Computed values

With r2SCAN+D3(BJ)-ATM, we obtain for the neutral Se vacancy (3-fold site) in a sheet of YHSe2 (32 atoms per supercell) (remark: doubtful) an electron affinity of 4.13 eV.